1. amorphous In-Zn oxide (In:Zn = 2:1), O atom (bonded to 3 In and 1 Zn; 3.39 Å from the defect) at interstitial H (charge -1; as a hydroxyl; nearest metals In at 2.5 Å, Zn at 2.5 Å, In at 2.6 Å, In at 2.7 Å and In at 3.0 Å): r2SCAN meta-GGA (remark: not checked against measurements; a learned potential made the glass; it may ionize in a larger cell; metals trap two of the electrons, and in HSE06 such forms are almost never as stable as charge +1; without the cell's charged background, about 0.2 eV higher per unit of positive charge; with the core hole its sign may differ) O 1s binding energy shift in the initial-state approximation, relative to the O mean in the pristine film 0.42 eV, change in the atom's initial-state O 1s binding energy on introducing the defect -0.18 eV
2. Si on Ga's site with added H near the interface of Al2O3 on GaN(0001), Ga-face GaN(0001)/Al₂O₃, interface no. 1, 6.1 Å on the GaN side: HSE06 hybrid DFT (remark: one site in one model; the passivant doesn't stay bonded at the defect; not checked against measurements) binding energy of H relative to a free H atom (positive if bound), charge state +1 before and after binding -0.72 eV, binding energy with respect to free atomic hydrogen (positive if favorable) for a Fermi level at the GaN valence band edge 2.74 eV, hydrogen binding energy referenced to the isolated atom (Fermi energy at the center of the GaN bandgap, positive if favorable) 1.13 eV
3. beryllium selenide (F-43m, #216), under uniaxial tension along [110], all other stress components relaxed: DFT (PBEsol) true stress σ at a tensile strain of 30% 15.7 GPa, true stress σ at a tensile strain of 32.5% 15.5 GPa
4. gallium zinc oxide (amorphous, 2 Ga per 1 Zn), O atom (neighbours Ga at 1.99 Å (which has 6 O), Ga at 2.01 Å (4 O), Zn at 2.08 Å (4 O), Ga at 2.17 Å (5 O); 2.62 Å from the defect) at an O vacancy (charge +1; the missing O was bonded to 2 Ga and 1 Zn; nearest metals Ga at 1.7 Å, Ga at 1.8 Å, Zn at 2.1 Å, Zn at 3.1 Å and Ga at 3.3 Å): r2SCAN meta-GGA (remark: a learned potential made the glass; this form is never the stable one in HSE06) Ns↑ − Ns↓ in the atom's PAW sphere 0.010 electrons, p contribution to the atom's net spin in its projector augmented-wave (PAW) sphere 0.092 electrons